First-principles data

| Crystal | Case | Theory | Remark | Result |
|---|---|---|---|---|
| elementary step SiH₃OC(CH₃)(CHC(CH₃)(O))* → SiH₂OC(CH₃)(CHC(CH₃)(O))* + H* over the Si-terminated NiSi₂(111) slab | - | rev-vdW-DF2 | - | dTS(Si-H), breaking bond 1.74 Å; TS imaginary mode frequency with a frozen slab (absolute value) 236 1/cm; transition-state net Bader charge of the adsorbate -1.57 e; zero-point energy correction to the forward activation energy -0.04 eV |
| wurtzite-phase ZnO (0001) layer between two grounded N-terminated TaN (111) contacts | 8 cation planes thick, rock-salt TaN strained to fit the film, abrupt single-domain model | LDA on r2SCAN+rVV10 geometries | the same calculation in r2SCAN+rVV10 missed its lab check; an electrode reconstructed; sensitive to the k-mesh; carriers spilled into the film in r2SCAN+rVV10, so barriers and fields reflect a pinned band edge, not the interface; includes any change in the interface's bonding | change in the interfacial barrier EC − EF on ferroelectric switching (P away from minus toward the electrode) -0.59 eV |
| gas-phase dissociative electron attachment e⁻ + Ru(EtCp)(CO) → Ru(EtCp)⁻ + CO | - | PBE0-D3(BJ)//ωB97X-D3(BJ) | not checked against measurements; a ground state's spin is unsure | 0 K thermochemical threshold energy 2.05 eV |
| SnH₂(C₂H₄)⁻(g, loosely bound complex) → SnH₂⁻(g) + C₂H₄(g) | - | ωB97M-V//ωB97X-D3(BJ) | not checked against measurements | dissociation energy (T = 0 K) 0.13 eV |
| ZB GaN containing 8.33% magnesium and 8.33% silicon (cation basis) | stress-free, one quasi-random Ga40Mg4Si4N48 cell | r2SCAN+rVV10 | - | cell volume divided by the number of cation sites 22.41 Å^3 |
| SiCH3 adsorbed on Si-terminated tetragonal WSi2(112) | - | r2SCAN+rVV10//rev-vdW-DF2 | the same calculation in rev-vdW-DF2 missed its lab check | ΔE_form with CH₄, SiH₄ and H₂ gases as the energy reference -0.19 eV |
| interstitial molecular H₂ in amorphous In-Ga-Zn-O with In:Ga:Zn of 1:1:2 | mean over sites beside voids | HSE06 (relaxed in HSE06) | a learned potential made the glass; not checked against measurements | lowest single-hop Ea (H₂ → metal–H + OH, q = 0) 0.51 eV; lowest single-hop migration barrier of H₂ in charge state 0 0.90 eV |
| reaction Sn(CH₃)(OH)₂-OSn(OH)₂CH₃ + HCl (aqueous Sn–O cleavage, tin-oxo resist cluster model) | 3 further explicit waters, etchant at 1 mol/L, its parts already together, a path on which the metal first binds the new group | ωB97M-V/C-PCM//B3LYP-D4 | this method missed its lab check; the vibrations don't confirm a saddle; includes the metal's uptake of water; the metal may hold too few waters; forms with a further bridge, which can be much lower, were left out | Gibbs free energy of TS2 (Sn–O bond cleavage) relative to the separated reactants at 25 °C -61.8 kJ mol⁻¹ |
| the gas-phase dissociation RuMe(CO)2⁺ → Ru(CO)2 + CH3⁺ | - | ωB97M-V//ωB97X-D3(BJ) | not checked against measurements | dissociation energy (T = 0 K) 4.90 eV |
| InGaZnO₄ quenched into the amorphous state at 3 K ps⁻¹ | Ga atom (neighbours O at 1.87, 1.88 and 1.97 Å; nearest metal Zn at 3.06 Å; 1.84 Å from the defect) with the most spin in its sphere at an O vacancy (charge +1; the missing O was bonded to 1 In, 1 Ga and 2 Zn; nearest metals Ga at 1.8 Å, Zn at 1.9 Å, In at 2.5 Å, Zn at 2.8 Å and Ga at 3.6 Å) | HSE06 on r2SCAN geometries | a learned potential made the glass; it may ionize in a larger cell; this form is never the stable one in HSE06 | l = 0 component of the spin population in the atom's PAW augmentation sphere 0.133 electrons; l = 1 projected spin population in the atom's PAW augmentation sphere 0.087 electrons; net spin of d character in the atom's projector augmented-wave sphere 0.010 electrons |
| model native oxide of Cu: Cu₂O(100), bridging OH coverage 5.6 per nm² | reaction AcOH → OAc* + H* (by O-H scission; AcOH = acetic acid), 1.43 nm² cell | rev-vdW-DF2//r2SCAN+rVV10 | r2SCAN+rVV10 missed its lab check on barriers | surface reaction barrier starting from the adsorbed state 0.48 eV; apparent barrier (transition state vs. separated reactants) -0.31 eV |
| loss of CO from gas-phase Fe(CO)₂⁺ to form Fe(CO)⁺ | - | ωB97M-V//ωB97X-D3(BJ) | not checked against measurements; unsure, as CCSD(T) disagrees | dissociation energy (T = 0 K) 1.47 eV |